First-principles data

compound & space group & case & method & remark & result \\
\hline
C & Fd$\bar{3}$m, #227 & point defect Ag$_{\mathrm{C}}$, charge -2, spin 1/2, about Cs symmetry, nucleus: Ag with 12 C at 1.90 to 2.59 Å, part of the defect, 1.91 Å from the atom with the most spin & r2SCAN on HSE06 geometries & - & Voronoi atomic spin population ρ 0.215 electrons \\
trigonal YOF & - & point defect Sr$_{\mathrm{Y}}$ & DFT-r2SCAN & this charge state isn't settled & strontium Bader net charge at a total defect charge of +3 1.67 e \\
monoclinic HfO$_{2}$ & - & Ta$_{\mathrm{Hf}}$–N$_{\mathrm{O}}$ pair, charge +1, spin 1/2, on the O site with 3 Hf at a mean 2.08 Å, about C1 symmetry, nucleus: Hf with 6 O at 2.03 to 2.24 Å and 1 N at 2.22 Å, 2.22 Å from the atom with the most spin & DFT-HSE06 & this charge is never the stable one & Voronoi atomic spin population ρ -0.006 electrons; net p-electron spin within the atom's projector augmented-wave sphere -0.001 electrons; d contribution to the site's PAW-sphere spin magnetisation -0.008 electrons \\
the reaction CH3CH2CHC* → CH3CHCHC* + H* on Co/Si-terminated CoSi2(110) & - & - & rev-vdW-DF2 & not checked against measurements & surface reaction energy ΔE, each adsorbate in its own cell 0.20 eV \\
gaseous IrCp(CO)(py) & - & name: carbonyl(cyclopentadienyl)(pyridine)iridium & binary-encounter-Bethe (BEB) theory on G0W0 levels//ωB97X-D3(BJ) & not checked against measurements & total electron-impact ionization cross section at 50 eV 36.6 Å²; total electron-impact ionization cross section at 70 eV 38.3 Å²; total electron-impact ionization cross section at 100 eV 37.0 Å²; total electron-impact ionization cross section at 200 eV 29.3 Å²; total electron-impact ionization cross section at 500 eV 17.2 Å²; total electron-impact ionization cross section at 1000 eV 10.4 Å² \\
gaseous Ni(EtCp)2 & - & name: bis(ethylcyclopentadienyl)nickel & binary-encounter-Bethe (BEB) theory on G0W0 levels//ωB97X-D3(BJ) & not checked against measurements & total electron-impact ionization cross section at 50 eV 37.1 Å²; total electron-impact ionization cross section at 70 eV 39.4 Å²; total electron-impact ionization cross section at 100 eV 38.7 Å²; total electron-impact ionization cross section at 200 eV 31.4 Å²; total electron-impact ionization cross section at 500 eV 18.9 Å²; total electron-impact ionization cross section at 1000 eV 11.6 Å² \\
substitutional Ti on the Ta site in amorphous Ni$_{50}$Ta$_{50}$ & - & unweighted average over sites & DFT-r2SCAN & a learned potential made the glass & Bader charge of Ti 1.17 e; Bader region volume of the Ti atom 10.2 Å^3; μ(Ti) 0.1 μ_B; distance from Ti to its nearest neighbor 2.43 Å \\
Ru1 Si1 & Pm$\bar{3}$m, #221 & Mn diffusion by exchange with a vacancy, on the Si sublattice, in a pair with one Si vacancy & RPBE on r2SCAN geometries & not checked against measurements; may not be converged with the cell's size & solute–vacancy binding energy (positive = attractive) -0.05 eV \\
interstitial nitrogen just below the ruthenium (10$\bar{1}$0) surface & - & least tightly bound of 3 adsorbed N per cell (4.3 per nm²), incorporated at its most favorable site 2.15 to 4.3 Å into the slab, with the others kept on the surface & rev-vdW-DF2 & - & Δz of N from the topmost clean-surface atoms (positive outward) -3.76 Å; N–Ru NN distance 2.00 Å; distance d_N–N to the nearest neighbouring N of the overlayer 5.82 Å; Bader charge on N -1.03 e \\
gaseous PH(NEtMe)2 & - & name: bis(ethylmethylamino)phosphine & B2GP-PLYP-D3(BJ)//ωB97X-D3(BJ) & not checked against measurements & vertical IP 7.80 eV; ionization energy (adiabatic) 7.10 eV \\
hexagonal La$_{2}$O$_{3}$ & - & Ge$_{\mathrm{La}}$–Ge$_{\mathrm{La}}$ pair, charge state +1, total spin 1/2, approximate point group C1 & PBEsol on HSE06 geometries & this charge is never the stable one & net unpaired spin on all germanium atoms combined 0.44 electrons; net unpaired spin on all lanthanum atoms combined 0.05 electrons; net unpaired spin on all oxygen atoms combined 0.51 electrons \\
wurtzite AlN & P6$_{3}$mc, #186 & N$_{\mathrm{i}}$–Sc$_{\mathrm{Al}}$ pair, charge +1, spin 1, about Cs symmetry, nucleus: Sc with 6 N at 2.02 to 2.55 Å, part of the defect, 2.14 Å from the atom with the most spin & DD-PBE0 on HSE06 geometries & transition-metal guests' couplings missed their lab check & Fermi contact hyperfine coupling of ⁴⁵Sc -1.14 MHz; axial anisotropic part b of the scandium-45 hyperfine tensor (A∥ = a + 2b) 2.89 MHz \\
(100) surface of TiN, initially bare, with 5.6 hydrogen atoms added per square nanometer & - & recoil ejection of TiH from the surface, outward-normal kick to the whole TiH group, 4 Ti-N and 1 Ti-H bonds to the surface, Ti 2.19 Å below the highest atom, 0.71 nm² cell, 0 K & DFT-r2SCAN & - & average QTAIM charge of the N atoms directly bonded to it before the impulse -1.73 e \\
hydrogen-terminated silicon (110) with one Si-H bond per top-layer atom & - & etch step (*Si)(*SiH)2SiH + H2O(g) + H2O(g) → (*SiH)2SiH(OH) + *SiH + H2O(g) (H2O breaking the Si-Si back bond, with a second H2O as the proton's relay), simulation box with 1.25 nm² in-plane area & r2SCAN+rVV10 & the saddle covers only a later part of the step & change in surface-normal dipole per cell at the TS vs. the pre-reaction surface (outward positive) 0.67 e Å \\
bare Rh(111) surface & - & Cl atom (bonded to Si, and to Rh of the surface; one of 2 alike) of intact adsorbed SiMeCl3, adsorption density 1.01 nm⁻² & PBEsol ΔSCF on r2SCAN+rVV10 geometries & its lab check passed, but had no case like this; at best metastable, as a reacted form is lower & Cl 2p3/2 core-level binding energy relative to E$_{F}$ (calibrated against one experimental peak) 200.04 eV \\
pristine Mo(110) & - & band of the W-F stretch of F bonded to W (one mode per cell) at the reacting site before the step WF5* → WF4* + F* (earlier: WF6 dissociates at its bond to F), computational cell 1.1 nm² in area & DFT-PBEsol & - & average length of the bonds undergoing the stretching vibration 1.912 Å \\
a-InGaZnO$_{4}$ (cooling rate 3 K/ps) & - & Ga atom (neighbours O at 1.77, 1.78 and 1.78 Å; nearest metal Ga at 3.05 Å; 2.4 Å from the defect) at an O vacancy (charge +2; the missing O was bonded to 1 In, 1 Ga and 1 Zn; nearest metals In at 2.1 Å, Ga at 2.4 Å, Zn at 2.7 Å, Ga at 3.6 Å and Ga at 3.7 Å) & HSE06 ΔSCF on r2SCAN geometries & not checked against measurements; a learned potential made the glass; includes a lasting rearrangement of the glass; without the cell's charged background, about 0.2 eV higher per unit of positive charge & E$_{B}$(Ga 2p) − ⟨E$_{B}$(Ga 2p, defect-free film)⟩ 1.76 eV \\
elementary step Ru(CH₃CH(CH₂)CH₃)F₄* + H* → RuF₄* + CH₃CH(CH₃)CH₃* over RuAl(110) with mixed Al/Ru termination & - & - & rev-vdW-DF2 & a much lower path may exist & stretched Ru-C bond length in the TS geometry (bond breaking) 2.25 Å; length of the forming C-H bond in the transition state 1.71 Å; magnitude of the imaginary vibrational wavenumber at the saddle point, slab kept rigid 457 cm^-1; Bader charge on the adsorbate in the transition state (net) -2.23 e; change in forward activation energy on including zero-point energy -0.01 eV \\
Sb interstitial in a-AlN & - & total charge +3, E$_{F}$ halfway between the band edges, sample mean over cells with the metal at each cell's lowest-energy site & DFT-r2SCAN & not checked against measurements; a learned potential made the glass & solution energy referenced to bulk Sb 4.93 eV; insertion energy relative to an isolated Sb atom 2.39 eV \\
rearranged OH-terminated amorphous SiO$_{2}$ after adsorption of 0.7 HCl/nm² & - & reaction HCl(g) → HCl(surface, split or whole), periodic surface cell, 1.45 nm² in area & (RPA+rSE)@PBEsol//r2SCAN+rVV10 & not checked against measurements; a rebuilt layer, which a real surface needn't reach; one patch of a glass that a learned potential made & avg. reaction energy, zero to current coverage -0.56 eV \\
V_O near the interface of m-ZrO$_{2}$ (001) over amorphous SiO$_{2}$ & - & site in the amorphous SiO$_{2}$ film, 0.6 Å off interface 2, bonds to 1 silicon and 1 zirconium & HISS & one site in one model; not converged with the cell's size; the same calculation in HSE06 missed its lab check & effective U for charge state +1 -0.89 eV \\
Mg1 O1 & Fm$\bar{3}$m, #225 & Ga$_{\mathrm{Mg}}$–Ga$_{\mathrm{Mg}}$ pair, charge -1, spin 1/2, about C2h symmetry, nucleus: Ga with 5 O at 2.13 to 2.44 Å, part of the defect and with the most spin, mean of 2 alike & DFT-HSE06 & this charge is never the stable one & ⁶⁹Ga quadrupolar coupling constant C$_{Q}$ 7.70 MHz; η$_{Q}$ 0.64; Voronoi atomic spin population ρ 0.259 electrons; N$_{s}$↑ − N$_{s}$↓ in the atom's PAW sphere 0.256 electrons; net p-electron spin within the atom's projector augmented-wave sphere 0.011 electrons; d contribution to the site's PAW-sphere spin magnetisation -0.002 electrons \\
a single In adatom at an A step (with a square microfacet) of Ir(111) & - & - & RPBE & the same calculation in r2SCAN+rVV10 missed its lab check on barriers & upper-terrace diffusion barrier (hopping) 0.040 eV; energy barrier for hops parallel to the step, at its lower edge 0.421 eV; E$_{a}$ for step descent by hopping (initial state at the upper step edge) 0.000 eV; step-edge (Ehrlich–Schwoebel) barrier for interlayer hopping, descent saddle minus terrace saddle -0.022 eV \\
hydrogenated amorphous silicon carbide (SiC:H) with 42% H (modelled as Si40C44H60) & - & reaction Si-C + HCl → Si-Cl + H-C of one molecule with one Si-C bond, at one 1.92 Å bond picked as typical, with the attacked Si bonded to 4 C, and the leaving C to 2 H and 2 Si at angles of 103°, 109° and 120° to the bond & r2SCAN+rVV10 & the glass is a bond-switching model & zero-point contribution to the precursor-state energy (referenced to the gas-phase molecule and pristine glass) 0.09 eV; ZPE of the transition state minus that of the free gas and the empty glass 0.02 eV; ZPE-corrected minus uncorrected reaction energy (both measured from the free gas and the empty glass) 0.20 eV \\
N adsorbed on free-standing single-layer MoSi$_{2}$N$_{4}$ & - & - & r2SCAN+rVV10 & such values missed their lab check & E(0/+) - E$_{VBM}$ -0.18 eV; E$_{CBM}$ - E(0/+) 2.09 eV; position of the +1/0 defect transition level relative to E$_{vac}$ -5.66 eV; E(-/0) - E$_{VBM}$ 0.85 eV; E$_{CBM}$ - E(-/0) 1.06 eV; position of the 0/-1 defect transition level relative to E$_{vac}$ -4.63 eV \\
ZnSnO$_{3}$ glass & - & reaction Zn-O + H2O → Zn-OH + H-O of one molecule with one Zn-O bond, for one 2 Å Zn–O bond chosen for a low-energy transition state, attacked Zn bonded to 4 O, leaving O bonded to 2 Zn and 1 Sn at 97° and 125° to that bond & r2SCAN on r2SCAN+rVV10 geometries & the same calculation in r2SCAN+rVV10 missed its lab check on reaction energies; a learned potential made the glass; other bonds change too; the search is unsure in glasses with a metal; includes a lasting rearrangement of the glass & energy of reaction from the separated gas molecule and glass, negative when energetically favored 0.28 eV \\
wet-etch step in which HF in water breaks the W-O bond of the WO$_{3}$ cluster model WO$_{2}$(OH)-OWO$_{2}$OH & - & +1 explicit H₂O, etchant 1 mol/L, metal coordinates the incoming group first & ωB97M-V/SMD//B3LYP-D4 & this method missed its lab check; the vibrations don't confirm a saddle; the metal has fewer neighbors than in many solids, so may react far more easily than its film; the metal may hold too few waters; ωB97M-V's barriers on metals are below measured ones; forms with a further bridge, which can be much lower, were left out & gas-phase electronic contribution to the activation free energy at 25 °C 40.4 kJ/mol; continuum solvation contribution to the Gibbs energy of activation at 25 °C 9.2 kJ/mol; zero-point correction to the Gibbs free energy barrier at 25 °C -2.2 kJ/mol; thermal enthalpy correction to ΔG‡ (excluding ZPE) at 25 °C -3.0 kJ/mol; −TΔS‡ at 25 °C 5.7 kJ/mol \\
dissociation of adsorbed cyclo[CH(SiCl$_{3}$)CHCHCHCH] into adsorbed Cp and adsorbed SiCl$_{3}$ on Si/Ti-terminated C54 TiSi$_{2}$(131), with axes a < b < c & - & - & harmonic transition-state theory on rev-vdW-DF2 & this method missed its lab check on barriers & log10 of the forward rate coefficient in s⁻¹ at 200 °C 9.8; log10 of the forward rate coefficient in s⁻¹ at 300 °C 10.5; log10 of the forward rate coefficient in s⁻¹ at 400 °C 11.0; base-10 logarithm of the per-site reverse rate constant in s⁻¹ at 300 °C and unit coverages -9.3; log10 of the reactive uptake coefficient per gas-surface collision at T = 300 °C 0.0 \\
intermediate that forms as HCl cleaves the Y–O bond of an aqueous Y(OH)$_{2}$(H$_{2}$O)-OY(OH)$_{2}$(H$_{2}$O) cluster representing Y$_{2}$O$_{3}$ & - & 3 further explicit waters, etchant at 1 mol/L, its parts already together, a path on which the metal first binds the new group; at this point: with the bond whole and a new group other than water on the metal & ωB97M-V/SMD//B3LYP-D4 & - & Wiberg bond index (WBI) for the new Y-Cl bond 0.60 \\
ZrO$_{2}$:(Mg,W) in the polar Pca2₁ phase, on 3.12% and 3.12% of cation sites respectively & - & unstressed, a single quasi-random Zr$_{30}$MgWO$_{64}$ supercell, uniform P reversal in which polar and spacer layers trade places & r2SCAN+rVV10 & the band's highest image may be no saddle; another path to the same state is lower & saddle-point volume per cation site 36.67 Å^3; theoretical E$_{g}$ (at the transition state) 3.48 eV \\
wurtzite GaN & P63mc & B on Ga's site next to B on Ga's site, charge +1, C1 symmetry, local vibrational mode: the 8th highest of 13 found about its light atoms, in a phonon gap & DFT-r2SCAN & its lab check passed, but had no case like this; further local modes may be missing & vibrational isotope shift Δν in the harmonic approximation with both B atoms of the complex changed from ¹¹B to ¹⁰B 4.2 cm^-1 \\
Gd-doped, O-deficient tetragonal Hf$_{0.5}$Zr$_{0.5}$O$_{2}$ (P42/nmc) with Gd on 12.5% of cation sites and compensating vacancies on 3.12% of O sites & - & lattice-matched to the polar phase's (111) plane under 0% biaxial strain, own minimum-energy orientation, cation disorder from a single Hf$_{14}$Zr$_{14}$Gd$_{4}$O$_{62}$ SQS & HSE06 on r2SCAN+rVV10 geometries & the same calculation in r2SCAN+rVV10 missed its lab check; the tetragonal cell is distorted, and is tetragonal only on average; nearer to cubic than to tetragonal & energy difference from the polar Pca2_1 film, E − E$_{film}$(Pca2_1) -16.4 meV per formula unit \\